{"compound": "rhombohedral Hf2CSi", "space_group": "#166", "system": "+2% biaxial strain in the (0001) plane", "method": "GGA-PBE", "mean in-plane stress, positive in tension [GPa]": 4.563}